DFT results

compound, space group, functional, mean electron mass [electron masses]
LuYGe₂O₇, "C2, No. 5", DFT-r2SCAN, 0.43